According to LDA, GeSi2N4 in Pm has a shortest Si–X distance (X in the first shell) of 1.715 Å and a longest Si–X distance (X = first-shell neighbor) of 1.767 Å.